First-principles data

## trigonal Ti2RhAl3 (P3m1, #156)
DFT-PBEsol results
ΔHf: -0.3 eV atom⁻¹